{"compound": "wurtzite AlN", "space_group": "P63mc", "system": "Ga-for-Al substitution next to interstitial N, charge +1, spin 1, about Cs symmetry, nucleus: N with 3 Al at 1.87 to 1.91 Å and 1 Ga at 1.89 Å, 2.85 Å from the atom with the most spin, mean of 2 alike", "method": "PBEsol on HSE06 geometries", "isotropic ¹⁴N hyperfine coupling a [MHz]": 3.06, "axial ¹⁴N hyperfine coupling b (A∥ = a + 2b) [MHz]": 1.07, "quadrupole coupling eQVzz/h of ¹⁴N [MHz]": 1.21, "net spin on the atom (in its Voronoi cell) [electrons]": 0.039}
{"compound": "h-BN", "space_group": "P63/mmc", "system": "B on N's site next to Mg on B's site, at the measured lattice, charge 0, spin 1/2, about C1 symmetry, nucleus: N with 3 B at 1.41 to 1.46 Å, 2.67 Å from the atom with the most spin", "method": "PBEsol on HSE06 geometries", "isotropic ¹⁴N hyperfine coupling a [MHz]": 0.19, "axial ¹⁴N hyperfine coupling b (A∥ = a + 2b) [MHz]": 1.73, "quadrupole coupling eQVzz/h of ¹⁴N [MHz]": 0.72, "net spin on the atom (in its Voronoi cell) [electrons]": 0.032}
{"compound": "wurtzite GaN", "space_group": "P63mc", "system": "Fe-for-Ga substitution next to a Sc-for-Ga substitution, charge +1, spin 2, about C1 symmetry, nucleus: N with 1 Fe at 1.94 Å and 3 Ga at 1.96 to 1.97 Å, 1.94 Å from the atom with the most spin, mean of 2 alike", "method": "r2SCAN on HSE06 geometries", "remark": "in a test radical the isotropic part was over 25% off the all-electron value", "isotropic ¹⁴N hyperfine coupling a [MHz]": 8.44, "axial ¹⁴N hyperfine coupling b (A∥ = a + 2b) [MHz]": 1.62}